First-principles data

When cubic Li$_2$S (ε$_{biax}$ = +3% in the (110) plane) is calculated with PBEsol, the frequency of the lowest Γ-point optical mode (negative values denote imaginary frequencies) is 284.4 cm^-1.